Computed values

PBEsol on HSE06 geometries predicts that a copper–calcium defect pair (Cuᵢ–Ca_Hf) in monoclinic HfO₂ (charge 0, spin 1/2, about C1 symmetry, nucleus: O with 1 Cu at 1.90 Å, 2 Hf at 2.06 to 2.14 Å and 1 Ca at 2.33 Å, 1.9 Å from the atom with the most spin) has an isotropic part of the ¹⁷O hyperfine tensor of -38.0 MHz, an anisotropic part b of the ¹⁷O hyperfine interaction (A∥ = a_iso + 2b) of -17.2 MHz, a nuclear quadrupole coupling constant of ¹⁷O of -4.09 MHz and a Voronoi atomic spin population ρ of 0.105 electrons. rev-vdW-DF2 predicts that an ordered monolayer of the carboxylic acid C7H5F9O2 (R-COOH → RCOO* + ½ H2, R = 1H,1H,2H,2H-perfluorohexyl) on bare Al(111) (3.63 molecules per nm², 1 per cell) (remark: this kind of calculation missed its lab check; such changes were mostly too negative; a thicker slab binds a little more weakly) has a ΔΦ of 0.29 eV. r²SCAN on r²SCAN+rVV10 geometries gives a Hf atom (in C8H19HfN2O2; bonded to 2 N and 2 O, and to 2 O of the surface) of the adsorbed product of the step O-Hf(NEtMe)3* + AcOH → O-Hf(NEtMe)2(OAc)* + HNEtMe (earlier: Hf(NEtMe)4 binds at O-H and loses NEtMe as HNEtMe) on α-cristobalite SiO2(101) with 4.9 single silanols per nm² (coverage 0.61 per nm²) (remark: the product may have lower forms) a Hf Bader charge (ground state) of 2.49 e, a q_Bader(Hf) with the core hole (hole charge included) of 2.54 e and an adsorbate's uptake of Bader electrons in response to core ionisation (overstates the charge transfer) of 0.20. r²SCAN ΔSCF on r²SCAN+rVV10 geometries predicts that a surface N atom (bonded to H and 3 Ga; level with the adsorbate-free surface's top heavy atom) beside reacted HCl (split into Cl (on Ga) and H (on N)) on bare (101̄0) face of GaN (surface concentration Γ = 1.01 nm⁻²) (remark: its lab check passed, but had no case like this; other products may be lower) has a binding energy Eb of the nitrogen 1s level with respect to the vacuum level of the surface without adsorbates (calibrated to one measured line) of 402.67 eV, a binding energy offset of the nitrogen 1s photoemission peak from the substrate's own peak of 0.88 eV, an initial-state contribution to the N 1s core-level shift relative to the substrate peak of 0.14 eV and a final-state relaxation term in BE(N 1s) − BE(substrate N 1s) of 0.74 eV.